| Compound | Case | Theory | Remark | Result |
|---|---|---|---|---|
| Si(100)-(2×1), with one H on each dimer atom, carrying the product of Mo(C6H6)2 → Mo(C6H6)* + C6H6 | H2 adsorbed, A = 1.18 nm² per cell | transition-state theory on r2SCAN+rVV10 | not checked against measurements; a bond of the adsorbed molecule is much longer than in the gas; the precursor's own reaction is doubtful | Arrhenius activation energy of molecular desorption (250 °C) 0.69 eV; log10 of the prefactor of molecular desorption in s⁻¹ (250 °C) 15.6; log10 of the rate constant of molecular desorption in s⁻¹ (150 °C) 7.3; log10 of the rate constant of molecular desorption in s⁻¹ (250 °C) 8.9; log10 of the rate constant of molecular desorption in s⁻¹ (350 °C) 10.0; log10 of the rate constant of molecular desorption in s⁻¹ (450 °C) 10.7 |
| amorphous HfO2 with 6.7 OH per 100 Å² of surface | (dimethylamino)dimethyl(3,3,3-trifluoropropyl)silane adsorbed, A = 1.19 nm² per cell | transition-state theory on HSE06-D3(BJ)//r2SCAN+rVV10 | not checked against measurements; one patch of a glass that a learned potential made | Arrhenius activation energy of molecular desorption (250 °C) 1.31 eV; log10 of the rate constant of molecular desorption in s⁻¹ (150 °C) 4.6; log10 of the rate constant of molecular desorption in s⁻¹ (250 °C) 7.6; log10 of the rate constant of molecular desorption in s⁻¹ (350 °C) 9.6; log10 of the rate constant of molecular desorption in s⁻¹ (450 °C) 11.0 |
| bare W(110) | tetrakis(dimethylamido)hafnium adsorbed on a full inhibitor layer of benzoic acid (bound by PhCOOH → C7H5O2* + ½ H2; 2.0 per nm²), 1.48 nm² cell | transition-state theory on rev-vdW-DF2//r2SCAN+rVV10 | not checked against measurements; with estimated vibrations | Arrhenius activation energy of molecular desorption (250 °C) 0.65 eV; log10 of the rate constant of molecular desorption in s⁻¹ (150 °C) 11.4; log10 of the rate constant of molecular desorption in s⁻¹ (250 °C) 12.9 |
| Ru(0001) (clean surface) | bis(ethylcyclopentadienyl)ruthenium adsorbed on a full inhibitor layer of butyl(dimethylamino)dimethylsilane (bound by SiMe2(nBu)(NMe2) → SiC8H20N* + ½ H2; 1.9 per nm²), A = 1.57 nm² per cell | transition-state theory on optB88-vdW//r2SCAN+rVV10 | not checked against measurements; with estimated vibrations | Arrhenius activation energy of molecular desorption (250 °C) 0.99 eV; log10 of the rate constant of molecular desorption in s⁻¹ (150 °C) 6.4; log10 of the rate constant of molecular desorption in s⁻¹ (250 °C) 8.7; log10 of the rate constant of molecular desorption in s⁻¹ (350 °C) 10.2 |
| a-WO3 with 4.1 OH/nm² (W native oxide model) | MoCl5 adsorbed on a full inhibitor layer of ethanol (bound by EtOH + OH* → C2H5O* + H2O; 3.4 per nm²), A = 1.46 nm² per cell | transition-state theory on r2SCAN+rVV10 | not checked against measurements; one patch of a glass that a learned potential made; with estimated vibrations | Arrhenius activation energy of molecular desorption (400 °C) 0.99 eV; log10 of the prefactor of molecular desorption in s⁻¹ (400 °C) 17.3; log10 of the rate constant of molecular desorption in s⁻¹ (250 °C) 7.8; log10 of the rate constant of molecular desorption in s⁻¹ (400 °C) 9.9; log10 of the rate constant of molecular desorption in s⁻¹ (550 °C) 11.2 |
| methylated amorphous SiO2 (a model of SiOCH), with 2.8 Si-CH3 and 1.4 OH per nm² | bis(cyclopentadienyl)nickel adsorbed, 1.45 nm² cell | transition-state theory on r2SCAN+rVV10 | not checked against measurements; one patch of a glass that a learned potential made; the slab may have a lower form | Arrhenius activation energy of molecular desorption (250 °C) 0.52 eV; log10 of the prefactor of molecular desorption in s⁻¹ (250 °C) 16.4; log10 of the rate constant of molecular desorption in s⁻¹ (150 °C) 10.2; log10 of the rate constant of molecular desorption in s⁻¹ (250 °C) 11.4; log10 of the rate constant of molecular desorption in s⁻¹ (350 °C) 12.2; log10 of the rate constant of molecular desorption in s⁻¹ (450 °C) 12.7 |
| Pt(111) (clean surface) | tetraisopropoxohafnium adsorbed, A = 1.67 nm² per cell | transition-state theory on rev-vdW-DF2//r2SCAN+rVV10 | this method missed its lab check on desorption; its electronic state is in doubt | Arrhenius activation energy of molecular desorption (250 °C) 2.28 eV; log10 of the rate constant of molecular desorption in s⁻¹ (150 °C) -5.5; log10 of the rate constant of molecular desorption in s⁻¹ (250 °C) -0.3; log10 of the rate constant of molecular desorption in s⁻¹ (350 °C) 3.2; log10 of the rate constant of molecular desorption in s⁻¹ (450 °C) 5.8 |
| amorphous Si3N4 with 4.3×10¹⁴ cm⁻² NH2 and 4.3×10¹⁴ cm⁻² NH | bis(ethylcyclopentadienyl)ruthenium adsorbed on a full inhibitor layer of (3-aminopropyl)triethoxysilane (bound by APTES → SiC9H22NO3* + H*; 1.7 per nm²), A = 1.16 nm² per cell | transition-state theory on r2SCAN+rVV10 | not checked against measurements; one patch of a glass that a learned potential made; the reference layer relaxed to a lower form; the slab has a lower form; with estimated vibrations | Arrhenius activation energy of molecular desorption (250 °C) 0.80 eV; log10 of the prefactor of molecular desorption in s⁻¹ (250 °C) 18.2; log10 of the rate constant of molecular desorption in s⁻¹ (150 °C) 8.7; log10 of the rate constant of molecular desorption in s⁻¹ (250 °C) 10.5; log10 of the rate constant of molecular desorption in s⁻¹ (350 °C) 11.7 |
| amorphous Al2O3 with 7.2 OH per 100 Å² of surface | MoO2Cl2 adsorbed on a full inhibitor layer of (dimethylamino)dimethyl(3,3,3-trifluoropropyl)silane (bound by SiMe2(C2H4CF3)(NMe2) + H* → SiC5H10F3* + C2H7N; 1.8 per nm²), less one molecule per cell,, A = 1.11 nm² per cell | transition-state theory on r2SCAN+rVV10 | not checked against measurements; one patch of a glass that a learned potential made; the slab has a lower form; with estimated vibrations | Arrhenius activation energy of molecular desorption (400 °C) 1.51 eV; log10 of the prefactor of molecular desorption in s⁻¹ (400 °C) 17.8; log10 of the rate constant of molecular desorption in s⁻¹ (250 °C) 3.2; log10 of the rate constant of molecular desorption in s⁻¹ (400 °C) 6.4; log10 of the rate constant of molecular desorption in s⁻¹ (550 °C) 8.5 |
| hydroxyl-covered wurtzite ZnO(0001) (bridging OH coverage 5.6 nm⁻²) | HfCl4 adsorbed on a full inhibitor layer of (dimethylamino)trimethylsilane (bound by SiMe3(NMe2) + H* → SiC3H9* + C2H7N; 2.8 per nm²), less one molecule per cell,, A = 1.44 nm² per cell | transition-state theory on optB88-vdW//r2SCAN+rVV10 | not checked against measurements; the polar slab has an unscreened field; with estimated vibrations | Arrhenius activation energy of molecular desorption (250 °C) 3.40 eV; log10 of the rate constant of molecular desorption in s⁻¹ (150 °C) -22.6; log10 of the rate constant of molecular desorption in s⁻¹ (250 °C) -14.8; log10 of the rate constant of molecular desorption in s⁻¹ (350 °C) -9.6 |
| hydroxyl-covered hexagonal La2O3(0001) (OH coverage 10.0 nm⁻²) | MoO2Cl2 adsorbed on a full inhibitor layer of aniline (bound by aniline + OH* → C6H6N* + H2O; 3.3 per nm²), less one molecule per cell,, A = 1.20 nm² per cell | transition-state theory on r2SCAN+rVV10 | not checked against measurements; the slab has a lower form; the surface has many forms, and lower ones may exist; with estimated vibrations | Arrhenius activation energy of molecular desorption (400 °C) 1.53 eV; log10 of the prefactor of molecular desorption in s⁻¹ (400 °C) 18.4; log10 of the rate constant of molecular desorption in s⁻¹ (250 °C) 3.6; log10 of the rate constant of molecular desorption in s⁻¹ (400 °C) 6.9; log10 of the rate constant of molecular desorption in s⁻¹ (550 °C) 9.0 |
| Mo(110) (clean surface) | AlCl3 adsorbed on a full inhibitor layer of (dimethylamino)trimethylsilane (bound by SiMe3(NMe2) → SiC5H14N* + ½ H2; 2.0 per nm²), A = 1.54 nm² per cell | transition-state theory on r2SCAN+rVV10 | not checked against measurements; the inhibitors move aside, over an unknown barrier; with estimated vibrations | Arrhenius activation energy of molecular desorption (250 °C) 2.18 eV; log10 of the prefactor of molecular desorption in s⁻¹ (250 °C) 16.9; log10 of the rate constant of molecular desorption in s⁻¹ (150 °C) -9.1; log10 of the rate constant of molecular desorption in s⁻¹ (250 °C) -4.1; log10 of the rate constant of molecular desorption in s⁻¹ (350 °C) -0.7 |
| OH-terminated a-MoO3 (4.1 OH/nm²) as a model for molybdenum native oxide | H2O adsorbed on a full inhibitor layer of ethanol (bound by EtOH + OH* → C2H5O* + H2O; 3.4 per nm²), A = 1.46 nm² per cell | transition-state theory on r2SCAN+rVV10 | this method missed its lab check on layers' densities and losses; one patch of a glass that a learned potential made | Arrhenius activation energy of molecular desorption (250 °C) 0.39 eV; log10 of the prefactor of molecular desorption in s⁻¹ (250 °C) 16.3; log10 of the rate constant of molecular desorption in s⁻¹ (150 °C) 11.6; log10 of the rate constant of molecular desorption in s⁻¹ (250 °C) 12.5; log10 of the rate constant of molecular desorption in s⁻¹ (350 °C) 13.1 |
| bare TiN(100) slab | RuO4 adsorbed on a full inhibitor layer of hexanethiol (bound by HexSH → C6H13S* + ½ H2; 5.6 per nm²), A = 1.78 nm² per cell | transition-state theory on rev-vdW-DF2//r2SCAN+rVV10 | not checked against measurements; with estimated vibrations | Arrhenius activation energy of molecular desorption (250 °C) 0.32 eV; log10 of the rate constant of molecular desorption in s⁻¹ (150 °C) 11.6; log10 of the rate constant of molecular desorption in s⁻¹ (250 °C) 12.3; log10 of the rate constant of molecular desorption in s⁻¹ (350 °C) 12.8 |
| distorted cubic TaN(100), bare | dicarbonyl(cyclopentadienyl)(ethyl)ruthenium adsorbed, A = 1.54 nm² per cell | transition-state theory on r2SCAN+rVV10 | not checked against measurements; a structure isn't fully relaxed; the ideal slab's distortion is peculiar to this cell | Arrhenius activation energy of molecular desorption (250 °C) 2.96 eV; log10 of the prefactor of molecular desorption in s⁻¹ (250 °C) 20.2; log10 of the rate constant of molecular desorption in s⁻¹ (150 °C) -15.2; log10 of the rate constant of molecular desorption in s⁻¹ (250 °C) -8.4; log10 of the rate constant of molecular desorption in s⁻¹ (350 °C) -3.8; log10 of the rate constant of molecular desorption in s⁻¹ (450 °C) -0.5 |
| amorphous InGaZnO4 with 6.9 OH per nm² | tricarbonyl(2,3-dimethylbutadiene)ruthenium adsorbed, 1.16 nm² cell | transition-state theory on rev-vdW-DF2//r2SCAN+rVV10 | not checked against measurements; one patch of a glass that a learned potential made; the slab has a lower form | Arrhenius activation energy of molecular desorption (250 °C) 0.62 eV; log10 of the rate constant of molecular desorption in s⁻¹ (150 °C) 10.6; log10 of the rate constant of molecular desorption in s⁻¹ (250 °C) 12.0; log10 of the rate constant of molecular desorption in s⁻¹ (350 °C) 13.0 |